DFT results

DFT-r2SCAN gives AgMnIO6 in P312 a distance to the next valence band of its spin of 0.16 eV.

DFT-r2SCAN gives La2PdAl2 in No. 12 a reflectance (450 nm) of 59 %, a reflectance (550 nm) of 59 %, a reflectance (633 nm) of 58 % and a reflectance (650 nm) of 57 %.

DFT-r2SCAN gives Ni7PdPt4 in P-1 a net moment of 0.64 μB/atom.

DFT-r2SCAN gives Y2AgSn in Amm2 an elastic constant (C44) of 30.0 GPa, an elastic constant (C55) of 47.0 GPa and an elastic constant (C66) of 58.9 GPa.

r2SCAN+U predicts that Mn3Cr2Ti(PO4)6 in P1 has an electrons per atom (filled shells, Mn 3d) of 5.0, a band centre from the valence band top (filled shells, Mn 3d) of -3.64 eV, an electrons per atom (filled shells, Cr 3d) of 4.0, a band centre from the valence band top (filled shells, Cr 3d) of -4.05 eV, an electrons per atom (filled shells, Ti 3d) of 1.9 and a band centre from the valence band top (filled shells, Ti 3d) of -5.73 eV.

DFT-r2SCAN predicts that Mg4VPt5 in P4/mmm has a net moment of 0.00 μB/atom.

r2SCAN+rVV10 predicts that Ba2IrPdN in No. 123 has a volume of 24.4 Å³/atom.

DFT-HSE06 predicts that Rb2TlMn2F7 in No. 139 has a sizes of the largest moments within atomic spheres (Mn) of 4.25 μB.

DFT-r2SCAN predicts that LaAu3Si in I4mm has a states at Fermi level with spin-orbit coupling of 0.49 per eV per atom.

DFT-r2SCAN predicts that LiYMo2O8 in No. 2 has a hole mass (at 6° from a) of 3.2 m_e, a hole mass (at 5° from c) of 8.1 m_e and a hole mass (at 6° from the normal to the ac plane) of 18 m_e.

DFT-r2SCAN gives RuIr5Ga4 in No. 123 an interband ε2 (3 eV) of 16 and an interband ε2 (5 eV) of 7.0.

DFT-r2SCAN predicts that Nb5Te in No. 65 has a colour CIELAB (L*) of 80, a colour CIELAB (a*) of 2, a colour CIELAB (b*) of 2 and a colour CIELAB (C*) of 3.

DFT-HSE06 predicts that CrRh3Se4 in No. 215 has a calculated band gap of 0.00 eV.

DFT-r2SCAN predicts that BaSrIn2Sn2 in P63/mmc has a sunlight absorbed by an opaque piece of 47 %, a daylight through a 10 nm film of 17 %, a width of hyperbolic range of 0.00 eV and a mean interband ε2 from 800 to 2500 nm of 14.

r2SCAN+rVV10 shifted to the HSE06 gap predicts that CsLiMgS2 in No. 12 has an onset of direct absorption at 1 per μm of 4.37 eV, a calculated onset above band gap of 0.07 eV, an onset of direct absorption at 10 per μm of 5.07 eV, a direct absorption at 589 nm of 0.00 per μm and an efficiency of an ideal solar cell 0.5 μm thick by direct absorption of 0.0 %.

DFT-r2SCAN predicts that Sc2Au4ZnSn in R-3m has a unscreened plasma energy of free electrons of 4.82 eV, a least unscreened plasma energy over polarisations of 4.74 eV, a lowest plasmon of 12.36 eV, a plasmonic quality −ε1/ε2 at 633 nm of 0.64, a sunlight absorbed by an opaque piece of 35 % and a daylight through a 10 nm film of 30 %.